Calculated properties

- In-Ga-Zn oxide (amorphous, 2:1:1 metal atomic ratio), O atom (neighbours Ga at 1.84 Å (which has 4 O), In at 2.15 Å (5 O), In at 2.16 Å (6 O); 3.11 Å from the defect) at an O vacancy with one H 2.1 Å away (charge -1; as H on metal; the missing O was bonded to 2 In and 1 Ga; the metals nearest to the vacant site are Ga at 1.5 Å, In at 1.7 Å, In at 2.3 Å, Ga at 3.8 Å and In at 3.9 Å): LAK ΔSCF on r2SCAN geometries (remark: not checked against measurements; a learned potential made the glass; metals trap two of the electrons, and in HSE06 such forms are almost never as stable as charge +1; without the cell's charged background, about 0.2 eV higher per unit of positive charge) O 1s BE shift vs. mean O BE of the defect-free film -0.21 eV
- clean (110) surface of GaAs, O atom (bonded to C, and to Ga of the surface) of intact adsorbed HCOOH, surface concentration Γ = 0.74 nm⁻²: r2SCAN ΔSCF on r2SCAN+rVV10 geometries (remark: not checked against measurements; less sure, as electrons probably drifted into a level that the hole pulls down) O 1s XPS chemical shift referenced to the O atom bonded to C in the free HCOOH molecule -0.97 eV, electronic relaxation part of the oxygen 1s XPS shift, referenced to O attached to C in HCOOH vapour -2.80 eV
- cubic Y2O3 in Ia-3, Ca on Y's site next to a vacancy of O, charge +1, on the Y site with 6 O at 2.28 Å, atom: O with 3 Y at 2.24 to 2.29 Å and 1 Ca at 2.33 Å, 2.3 Å from the defect: PBEsol ΔSCF on r2SCAN geometries (remark: such values missed their lab check) ΔE_B(O 1s) relative to the perfect crystal 0.19 eV
- rutile GeO2 in P42/mnm, As on Ge's site next to Ga on Ge's site, charge 0, atom: O with 1 As at 1.80 Å, 1 Ge at 1.92 Å and 1 Ga at 1.97 Å, 1.8 Å from the defect: r2SCAN ΔSCF (remark: such values missed their lab check) ΔE_B(O 1s) relative to the perfect crystal 0.06 eV, initial-state term of ΔE_B(O 1s) (defective minus perfect crystal) 0.08 eV, final-state term of the O 1s CLS (referenced to the defect-free bulk) -0.02 eV
- In-Ga-Zn oxide (amorphous, 1:2:1 metal atomic ratio), O atom (of those within 4 Å) whose 1s level changes most at an O vacancy holding one H (charge +1): LAK ΔSCF on r2SCAN geometries (remark: not checked against measurements; a learned potential made the glass; without the cell's charged background, about 0.2 eV higher per unit of positive charge; some sites include a lasting rearrangement of the glass) average O 1s binding energy shift of 24 sites with respect to the O average in the defect-free film 0.25 eV, shift in O 1s core-electron binding energy (ΔCEBE) from the O average of the film without defects, minimum of 24 sites -0.93 eV, O 1s core-level binding energy shift relative to the O average in the defect-free film (maximum over 24 sites) 1.12 eV, mean core-level binding-energy shift ΔE_B of O 1s (5 sites bonded to 2 Ga and 1 Zn, zero at the O average of the defect-free film) 0.29 eV, mean core-level binding-energy shift ΔE_B of O 1s (3 sites bonded to 2 In and 1 Ga, zero at the O average of the defect-free film) 0.11 eV, O 1s core-level shift (CLS) averaged over the 3 sites with 1 In, 1 Ga and 1 Zn as bonded neighbours, referenced to the mean O binding energy in the defect-free film 0.27 eV
- amorphous HfO2 between Ti3AlC(001) electrodes, O atom (bonded to 2 Hf at 1.91 to 1.99 Å with an angle of 122°; 2.2 Å from the defect's centre; 2.3 Å into the amorphous HfO2 from the electrode's outer plane) at a Ti vacancy (in the electrode's outer plane) in a stack: LAK ΔSCF on r2SCAN geometries (remark: atoms' shifts narrowly missed their lab check; one small model of the interface; the stack's own moments are left out; the shift's zero is unsure by a few tenths of an eV) O 1s core-level shift relative to the mean binding energy 3 to 5.5 Å from the metal in defect-free amorphous HfO2 -0.54 eV
- hydroxylated wurtzite ZnO(0001), with 5.6 bridging OH per nm², O atom (in C3H9O3Sn; bonded to C and Sn; one of 2 alike) of the adsorbed product of the step O-H* + Sn(OMe)4 → O-Sn(OMe)3* + MeOH, coverage 0.92 per nm²: PBEsol ΔSCF on r2SCAN+rVV10 geometries (remark: not checked against measurements; the slab has an unscreened polarization field; the product may have lower forms) core-level O 1s binding-energy shift (relative to O bonded to C and Sn in gaseous Sn(OMe)4) -3.17 eV
- bare GaN(10-10), O atom (bonded to C, and to Ga of the surface) of intact adsorbed hexafluoroacetylacetone (enol), coverage 1.01 per nm²: HSE06 ΔSCF on r2SCAN+rVV10 geometries (remark: not checked against measurements; at best metastable, as a reacted form is lower) O 1s binding energy shift with respect to O bonded to C in Hhfac vapor -1.79 eV
- In-Ga-Zn oxide (amorphous, 3:2:1 metal atomic ratio), O atom (of a hydroxyl; neighbours Ga at 2.07 Å (which has 4 O), In at 2.20 Å (6 O), In at 2.26 Å (7 O); H at 0.979 Å; 0.98 Å from the defect) at interstitial H (charge -1; as a hydroxyl; nearest metals Ga at 2.6 Å, Ga at 2.6 Å, In at 2.6 Å, Ga at 2.6 Å and In at 2.7 Å): r2SCAN ΔSCF (remark: a learned potential made the glass; it may ionize in a larger cell; metals trap two of the electrons, and in HSE06 such forms are almost never as stable as charge +1; without the cell's charged background, about 0.2 eV higher per unit of positive charge) O 1s BE shift vs. mean O BE of the defect-free film 1.13 eV
- a-In-Zn-O (cation ratio In:Zn = 1:2), O atom (of a hydroxyl; neighbours Zn at 1.99 Å (which has 4 O), Zn at 2.00 Å (4 O), Zn at 2.15 Å (4 O); H at 0.987 Å; 0.99 Å from the defect) at interstitial H (charge +1; as a hydroxyl; nearest metals Zn at 2.3 Å, Zn at 2.5 Å, Zn at 2.5 Å, In at 2.6 Å and Zn at 2.7 Å): r2SCAN ΔSCF (remark: a learned potential made the glass; without the cell's charged background, about 0.2 eV higher per unit of positive charge) O 1s BE shift vs. mean O BE of the defect-free film 1.14 eV
- hexagonal lanthanum sesquioxide in P-3m1, #164, silicon-hydrogen pair (Si_La–H_i), charge 0, atom: O with 1 Si at 1.65 Å and 3 La at 2.67 to 2.75 Å, 1.6 Å from the defect: r2SCAN ΔSCF (remark: such values missed their lab check) O 1s BE shift referenced to the same crystallographic site in the pristine host 1.19 eV, ΔE_B(O 1s) relative to the perfect-crystal O site average 1.32 eV, O 1s BE shift due to initial-state effects, relative to the same lattice site in the pristine bulk 0.58 eV, final-state contribution to the O 1s core-level shift relative to the same site in the perfect crystal 0.61 eV
- all-amorphous HfO2-on-In2O3 stack, O atom (bonded to 1 Hf at 2.06 Å and 2 In at 2.08 to 2.12 Å; 2.6 Å from the defect's centre; 0.5 Å into the amorphous HfO2 from the interface) at an O vacancy with added F (charge +1; 2.3 Å into the amorphous HfO2 from the interface) in a stack: PBEsol ΔSCF on HSE06 geometries (remark: atoms' shifts narrowly missed their lab check; one small model of the interface; includes this model's interface dipole) O 1s XPS peak shift toward higher binding energy from the average position inside the amorphous In2O3 before the defect is introduced 0.58 eV, O 1s ΔBE (initial-state part, ref. mean BE inside a-In2O3 without the defect) 0.31 eV, total minus initial-state O 1s BE shift, both measured from the mean line inside the amorphous In2O3 with the defect absent 0.27 eV
- amorphous form of Ga2O3, O atom (neighbours Ga at 1.84 Å (which has 4 O), Ga at 1.87 Å (4 O), Ga at 1.94 Å (4 O)), pristine structure from quench run 7: HSE06 ΔSCF on r2SCAN geometries (remark: not checked against measurements; a learned potential made the glass) O 1s BE shift vs. mean O BE of the defect-free film 0.82 eV
- a-Ga-Zn-O (cation ratio Ga:Zn = 5:1), O atom (neighbours Ga at 1.81 Å (which has 4 O), Ga at 1.90 Å (4 O), Zn at 1.93 Å (3 O); 2.77 Å from the defect) at an O vacancy holding one H (charge +1; as H on metal; the missing O was bonded to 2 Ga and 1 Zn; nearest metals Ga at 1.6 Å, Zn at 2.3 Å, Ga at 2.8 Å, Ga at 2.8 Å and Ga at 3.2 Å): r2SCAN ΔSCF (remark: not checked against measurements; a learned potential made the glass; without the cell's charged background, about 0.2 eV higher per unit of positive charge) O 1s BE shift vs. mean O BE of the defect-free film 0.64 eV
- SiO2/4H-SiC(1-100), O atom (bonded to 1 C at 1.18 Å; bonded to the added C; 2.0 Å into the amorphous SiO2 from the interface) at interstitial C (charge -1; spin moment 1 μB; 1.1 Å into the amorphous SiO2 from the interface) in a stack: HSE06 ΔSCF (remark: atoms' shifts narrowly missed their lab check; one small model of the interface; the mean of any spin-split line; includes a wider rearrangement of the stack; atoms move off their sites) O 1s core-level shift relative to the same atom in the defect-free structure -0.03 eV
- amorphous ZrO2 on amorphous Al2O3, O atom (bonded to 3 Al at 1.73 to 1.88 Å; 1.8 Å from the defect's centre; 4.8 Å into the amorphous Al2O3 from the interface) at an O vacancy (charge +2; 4.2 Å into the amorphous Al2O3 from the interface) in a stack: HSE06 ΔSCF (remark: atoms' shifts narrowly missed their lab check; one small model of the interface; includes a wider rearrangement of the stack) O 1s core-level shift relative to the same atom in the defect-free structure 0.40 eV
- Al2O3/Ge(001) interface, O atom (bonded to 2 Al at 1.88 to 1.93 Å and 1 Ge at 1.89 Å; 3.4 Å from the defect's centre; 1.2 Å into the amorphous Al2O3 from the interface) at a Ge dangling bond (backed by three Ge) with N in place of the Ge (charge 0; 1.1 Å into the Ge from the interface) in a stack: PBEsol ΔSCF on HSE06 geometries (remark: atoms' shifts narrowly missed their lab check; one small model of the interface) O 1s core-level shift relative to the same atom in the defect-free structure -0.20 eV, initial-state contribution to the O 1s core-level shift relative to the same atom without the defect -0.12 eV, final-state relaxation contribution to the O 1s BE shift vs. the same atom with no defect -0.08 eV
- In-Ga-Zn oxide (amorphous, 3:1:1 metal atomic ratio), O atom (of a hydroxyl; neighbours Zn at 1.98 Å (which has 4 O), In at 2.10 Å (5 O); H at 0.973 Å; 0.97 Å from the defect) at interstitial H (charge +1; as a hydroxyl; nearest metals Zn at 2.4 Å, In at 2.6 Å, In at 2.7 Å, In at 2.8 Å and In at 3.4 Å): HSE06 ΔSCF on r2SCAN geometries (remark: a learned potential made the glass; without the cell's charged background, about 0.2 eV higher per unit of positive charge) O 1s BE shift vs. mean O BE of the defect-free film 1.58 eV
- Cl-terminated α-cristobalite SiO2(101) (4.9 Cl/nm²), O atom (in O3; bonded to O, and to Si of the surface) of reacted O3 (turned into ClO3 (with Cl from the slab, on Si)), surface concentration Γ = 0.61 nm⁻²: r2SCAN ΔSCF on r2SCAN+rVV10 geometries (remark: not checked against measurements; other products may be lower; less sure, as electrons probably drifted into a level that the hole pulls down) O 1s core-level shift (CLS) from O bonded to O in the free O3 molecule -3.38 eV, final-state contribution to the O 1s core-level shift relative to O bonded to O in gas-phase O3 -2.35 eV
- 4H-carborundum, magnesium-oxygen pair (Mg_Si–O_i), 4H polytype, charge 0, on the C site with 4 Si at 1.88 to 1.90 Å and the Si site with 4 C at 1.88 to 1.89 Å, atom: O with 1 C at 1.32 Å, 1 Si at 1.67 Å and 1 Mg at 1.97 Å, part of the defect: PBEsol ΔSCF on r2SCAN geometries (remark: such values missed their lab check; less sure, as charge may have moved towards the hole) O 1s binding energy minus that of oxygen substituting for carbon in charge state +2 -1.06 eV
- Al2O3 on cation-terminated In0.5Ga0.5As(001), O atom (bonded to 2 Al at 1.74 Å and 1 In at 2.17 Å; 3.9 Å from the defect's centre; 1.3 Å into the amorphous Al2O3 from the interface) at a Ga dangling bond (backed by two As and one O) with added Cl (charge 0; 0.1 Å into the In0.5Ga0.5As from the interface) in a stack: PBEsol ΔSCF on HSE06 geometries (remark: atoms' shifts narrowly missed their lab check; one small model of the interface; the alloy is an ordered stand-in) O 1s XPS peak shift toward higher binding energy from the average position inside the amorphous Al2O3 before the defect is introduced -0.76 eV, O 1s ΔBE (initial-state part, ref. mean BE inside a-Al2O3 without the defect) -0.11 eV, total minus initial-state O 1s BE shift, both measured from the mean line inside the amorphous Al2O3 with the defect absent -0.65 eV
- a-In-Zn-O (cation ratio In:Zn = 1:1), O atom (neighbours Zn at 1.91 Å (which has 4 O), In at 2.12 Å (5 O), In at 2.13 Å (6 O), In at 2.52 Å (4 O); 3.52 Å from the defect) at an O vacancy holding one H (charge -1; as H on metal; the missing O was bonded to 3 In; nearest metals In at 2.1 Å, In at 2.2 Å, In at 2.3 Å, Zn at 3.1 Å and Zn at 3.2 Å): r2SCAN ΔSCF (remark: not checked against measurements; a learned potential made the glass; it may ionize in a larger cell; metals trap two of the electrons, and in HSE06 such forms are almost never as stable as charge +1; without the cell's charged background, about 0.2 eV higher per unit of positive charge) O 1s BE shift vs. mean O BE of the defect-free film -0.33 eV
- In-Ga-Zn oxide (amorphous, 5:1:6 metal atomic ratio), O atom (of a hydroxyl; neighbours Zn at 2.01 Å (which has 4 O), In at 2.21 Å (6 O), In at 2.22 Å (6 O); H at 0.984 Å; 0.98 Å from the defect) at interstitial H (charge +1; as a hydroxyl; nearest metals Zn at 2.4 Å, Ga at 2.5 Å, In at 2.7 Å, In at 2.7 Å and In at 3.0 Å): r2SCAN ΔSCF (remark: a learned potential made the glass; includes a lasting rearrangement of the glass; without the cell's charged background, about 0.2 eV higher per unit of positive charge) O 1s BE shift vs. mean O BE of the defect-free film 1.84 eV
- SiO2/Al0.25Ga0.75N (polar faces), O atom (bonded to 1 Si at 1.64 Å and 2 Ga at 1.95 to 2.10 Å; 2.1 Å from the defect's centre; 0.6 Å into the amorphous SiO2 from the interface at the metal face (0001) of Al0.25Ga0.75N) at a Ga dangling bond (backed by three N) (charge +1; 0.7 Å into the Al0.25Ga0.75N from the interface at the metal face (0001) of Al0.25Ga0.75N) in a stack: r2SCAN ΔSCF on HSE06 geometries (remark: atoms' shifts narrowly missed their lab check; one small model of the interface) O 1s core-level shift relative to the same atom in the defect-free structure 1.42 eV
- In-Ga-Zn oxide (amorphous, 2:1:3 metal atomic ratio), O atom (neighbours Zn at 1.83 Å (which has 4 O), Zn at 1.87 Å (4 O), In at 2.08 Å (5 O)), pristine structure from quench run 7: HSE06 ΔSCF on r2SCAN geometries (remark: not checked against measurements; a learned potential made the glass) O 1s BE shift vs. mean O BE of the defect-free film -0.69 eV
- rhombohedral lanthanum aluminium oxide in R-3c, #167, fluorine-hydrogen pair (F_O–H_i), charge 0, atom: O with 2 Al at 1.87 to 1.94 Å and 4 La at 2.34 to 3.15 Å, 2.1 Å from the defect: PBEsol ΔSCF on r2SCAN geometries (remark: such values missed their lab check) ΔE_B(O 1s) relative to the perfect crystal -0.36 eV
- amorphous In-Ga oxide (In:Ga = 3:1), O atom (of a hydroxyl; neighbours In at 2.19 Å (which has 5 O), In at 2.21 Å (6 O); H at 0.972 Å; 0.97 Å from the defect) at interstitial H (charge +1; as a hydroxyl; nearest metals In at 2.4 Å, In at 2.6 Å, Ga at 2.8 Å, In at 2.8 Å and In at 3.0 Å): LAK ΔSCF on r2SCAN geometries (remark: a learned potential made the glass; includes a lasting rearrangement of the glass; without the cell's charged background, about 0.2 eV higher per unit of positive charge) O 1s BE shift vs. mean O BE of the defect-free film 1.48 eV
- a-Ga-Zn-O (cation ratio Ga:Zn = 1:5), O atom (neighbours Ga at 1.84 Å (which has 4 O), Zn at 1.91 Å (3 O), Zn at 1.99 Å (4 O); 3.03 Å from the defect) at an O vacancy (charge +2; the missing O was bonded to 1 Ga and 3 Zn; nearest metals Zn at 2.3 Å, Zn at 2.4 Å, Zn at 2.5 Å, Ga at 3.1 Å and Zn at 3.4 Å): LAK ΔSCF on r2SCAN geometries (remark: not checked against measurements; a learned potential made the glass; includes a lasting rearrangement of the glass; without the cell's charged background, about 0.2 eV higher per unit of positive charge) O 1s BE shift vs. mean O BE of the defect-free film 0.50 eV
- all-amorphous HfO2-on-InGa3Zn2O8 stack, O atom (bonded to 3 Hf at 2.05 to 2.11 Å; 4.0 Å from the defect's centre; 3.9 Å into the amorphous HfO2 from the interface) at an O vacancy (charge +2; 5.8 Å into the amorphous HfO2 from the interface) in a stack: PBEsol ΔSCF on HSE06 geometries (remark: atoms' shifts narrowly missed their lab check; one small model of the interface) O 1s XPS peak shift toward higher binding energy from the average position inside the amorphous HfO2 before the defect is introduced 0.11 eV, O 1s ΔBE (initial-state part, ref. mean BE inside a-HfO2 without the defect) 0.07 eV, total minus initial-state O 1s BE shift, both measured from the mean line inside the amorphous HfO2 with the defect absent 0.04 eV
- amorphous In-Ga-Zn oxide (In:Ga:Zn = 5:1:3), O atom (neighbours Zn at 1.90 Å (which has 4 O), Zn at 2.01 Å (4 O), Zn at 2.03 Å (4 O), In at 2.29 Å (5 O); 3.36 Å from the defect) at an O vacancy (charge +2; the missing O was bonded to 2 In and 2 Zn; nearest metals In at 2.1 Å, Zn at 2.4 Å, In at 2.6 Å, Zn at 2.8 Å and Zn at 2.8 Å): r2SCAN ΔSCF (remark: not checked against measurements; a learned potential made the glass; includes a lasting rearrangement of the glass; without the cell's charged background, about 0.2 eV higher per unit of positive charge) O 1s BE shift vs. mean O BE of the defect-free film -0.27 eV
- In-Ga-Zn oxide (amorphous, 1:4:1 metal atomic ratio), O atom (neighbours Ga at 1.82 Å (which has 4 O), Ga at 1.90 Å (5 O), Ga at 1.96 Å (5 O); 2.24 Å from the defect) at an O vacancy holding one H (charge +1; as H on metal; the missing O was bonded to 1 In and 3 Ga; nearest metals Ga at 1.9 Å, Ga at 2.1 Å, Ga at 2.5 Å, In at 2.5 Å and Ga at 3.2 Å): LAK ΔSCF on r2SCAN geometries (remark: not checked against measurements; a learned potential made the glass; without the cell's charged background, about 0.2 eV higher per unit of positive charge) O 1s BE shift vs. mean O BE of the defect-free film 0.18 eV
- α-Al2O3 in R-3c, Cl on O's site next to La on Al's site, charge +1, atom: O with 4 Al at 1.89 to 2.13 Å and 1 La at 2.68 Å, 2.7 Å from the defect: HSE06 ΔSCF on r2SCAN geometries (remark: such values missed their lab check) ΔE_B(O 1s) relative to the perfect crystal 0.40 eV